Simulation summary

Calculations on AcOsSi2 (space group P21/m) with DFT-r2SCAN yield a formation energy of -0.67 eV per atom.

Calculations on monoclinic Ca5LaTe6 (space group C2/m) with r2SCAN+rVV10 (remark: metallic, and in good metals electrons carry most of the heat) yield a bulk over shear modulus of 1.62, a longitudinal sound speed of 4.13 km/s, a transverse sound speed of 2.40 km/s, a mean sound speed of 2.66 km/s, a Debye temperature of 249 K and a minimum lattice thermal conductivity of 0.49 W/(m K).